r2SCAN molecular dynamics run on initially bare monoclinic HfO2(-111), after adding 10.7 HCl per nm², one impact of a neutral 25 eV Ar atom, incident along the normal, on a line that passes 1.65 Å from Cl 1.4 Å below the top and 0.67 Å from H 4.0 Å below the top, slab at 0 K (remark: not checked against measurements; a longer run might end differently; one trajectory, not a mean) finished: number of original slab bonds still broken between the remaining atoms after relaxation = 2, number of new slab bonds among the atoms that stay, after relaxing = 6
r2SCAN molecular dynamics run on clean Cu(111) surface, one impact of a neutral 50 eV Ar atom, normal incidence, impact line 1.39 Å from one top Cu atom and 1.43 Å from another top Cu atom, slab at 0 K (remark: not checked against measurements; a longer run might end differently; one trajectory, not a mean) finished: number of original slab bonds still broken between the remaining atoms after relaxation = 11, number of new slab bonds among the atoms that stay, after relaxing = 3